DFT results

MgNi4As2 [P4_2/mnm] / phonons alone in r²SCAN, at 300 K / mean free path of electrons at 300 K in r2SCAN: 5.4 nm
ordered Rb0.5Na0.5Au2 [F-43m] / r²SCAN, from the optical spectrum / plasma energy of the free electrons: 4.99 eV
Zn13Sb10 [C2], temperature: 600, bands: hse06, carriers: holes, doping: 19 / phonons at Γ and the response to a field (r²SCAN) / static permittivity, as AMSET was given it: 38.3 / polar phonon's effective energy: 13 meV
Nb3WTe6Se2 [Imm2] / r2SCAN meta-GGA / root-mean-square Fermi velocity: 2.63 10⁵ m/s / plasma frequency along a: 2.21 eV / plasma frequency along b: 0.57 eV / plasma frequency along c: 3.04 eV / mean plasma frequency within the layers in r2SCAN: 2.66 eV
SnAs2 [Pbam], temperature: 900, bands: hse06, carriers: electrons, doping: 19 / strained cells' levels (r²SCAN, without spin-orbit coupling) / electrons' deformation potential: 2.4 eV
Al2TiV2O10 [P-1] / r²SCAN+U / volume: 11.1 Å³/atom
bismuth titanate [R-3] / r²SCAN+U / bulk modulus: 156 GPa
BaGe2As2 [P4_2mc], temperature: 900, bands: hse06, carriers: holes, doping: 19 / perturbation theory (r²SCAN) / electronic permittivity, as AMSET was given it: 12.4
Ca6Sn2NH [Fm-3m] / r2SCAN meta-GGA / net moment: 0.00 μB/atom
CaLa2Te4 [I-42d] / r²SCAN+rVV10 / energy of formation: -1.88 eV/atom
Ta7Co8AlGe8 [F-43m] / r2SCAN meta-GGA / volume: 15.1 Å³/atom
HfCoAs [F-43m] / r2SCAN meta-GGA / density: 10.81 g/cm³ / energy above competing phases: -50 meV/atom / cohesive energy: 5.47 eV/atom
KCa3N12 [P6/mmm] / PBEsol, from the Fermi surface / mean plasma frequency: 2.22 eV
Ba3Pt3Al2 [P-62m] / vdW-DF3-opt2 / net moment: 0.00 μB/atom
TaSn2 [P6_222], spin-orbit: if heavy / the Boltzmann equation for a metal (on r²SCAN's electron-phonon coupling, with PBEsol's spin-orbit correction) / phonon-limited resistivity at 300 K: 71.47 μΩ cm / phonon-limited resistivity at 300 K along the best direction in r2SCAN, with any correction for spin-orbit coupling: 65.10 μΩ cm / ratio of the highest to the lowest resistivity by direction in r2SCAN, with any correction for spin-orbit coupling: 1.15 / mean free path of electrons at 300 K: 4.0 nm / Drude lifetime of the electrons at 300 K in r2SCAN, with any correction for spin-orbit coupling: 7.7 fs / resistivity at 300 K of a square wire 8 nm wide in r2SCAN, with any correction for spin-orbit coupling: 81.3 μΩ cm
Bi2Si2O7 [P-1] / r2SCAN meta-GGA / density: 6.58 g/cm³ / cohesive energy: 5.32 eV/atom